Crystal	Symmetry	Case	Functional	Result
AgCuBi	I4/mmm	-	LDA	density of states within about 0.2 eV of the Fermi level 0.423 states/eV per atom
Zr₂PdSi₂	Immm	P = 1.5 GPa	PBEsol	density of states within about 0.2 eV of the Fermi level 0.619 states/eV per atom
ZrHg₂Sb	I4̄m2	-	LDA	density of states within about 0.2 eV of the Fermi level 0.524 states/eV per atom; mean Fermi velocity 4.419 10⁵ m/s
SbNiF₆	R3̄	-	BLYP+SOC	density of states within about 0.2 eV of the Fermi level 0.250 states/eV per atom; largest spin moment on one atom 1.453 μB; largest orbital moment on one atom, in size 0.130 μB
TaTiSi	P6̄2m	-	LDA	density of states within about 0.2 eV of the Fermi level 0.827 states/eV per atom
YRh2GaGe	P4/nmm	on the lattice of YRh2GaSi	AM05	density of states within about 0.2 eV of the Fermi level 0.611 states/eV per atom
Mg₂Sc₆O	Fm3̄m	-3% equibiaxial strain in (110)	PBEsol	density of states within about 0.2 eV of the Fermi level 1.072 states/eV per atom; energy relative to the unstrained cell 17.93 meV/atom; mean in-plane stress, positive in tension -4.864 GPa
HfNbCGe	P3̄m1	-	SOGGA	density of states within about 0.2 eV of the Fermi level 0.359 states/eV per atom
Sn₂ZrS₃Te₃	P3m1	-	LDA	density of states within about 0.2 eV of the Fermi level 0.269 states/eV per atom
Ti₆Si₂BC	C2/m	+2% equibiaxial strain in (001)	PBEsol	density of states within about 0.2 eV of the Fermi level 0.686 states/eV per atom; energy relative to the unstrained cell 10.10 meV/atom; mean in-plane stress, positive in tension 5.746 GPa
CsInCuSe₂	Cmme	-	LDA	density of states within about 0.2 eV of the Fermi level 0.640 states/eV per atom
Y₃PbC	Pm3̄m	-1.6% equibiaxial strain in (110)	LDA	density of states within about 0.2 eV of the Fermi level 0.456 states/eV per atom
PdHgCu₃	C2/c	-	r2SCAN+rVV10	density of states within about 0.2 eV of the Fermi level 0.284 states/eV per atom
Mg₂CdAuZn₄	Pm	-	rMS-RPBEl	density of states within about 0.2 eV of the Fermi level 0.374 states/eV per atom
La₃PbN₂	I4/mmm	in the La₃SnN₂ lattice	HSE06	density of states within about 0.2 eV of the Fermi level 0.346 states/eV per atom
PtPd3Ni4	I4/mmm	-	r2SCAN	density of states within about 0.2 eV of the Fermi level 1.195 states/eV per atom; spin polarisation near the Fermi level -75.96 %; largest spin moment on one atom 0.948 μB